DFT results

InCuGa2O4 (space group P-6m2), -1.6% biaxial strain in the (10-10) plane by MACE-MPA-0+D3(BJ) (machine-learned potential) => volume 12 Å³ per atom